Computed values

AlS9SbY4 (Aea2) | DFT-HSE06 | computed energy gap: 3.19 eV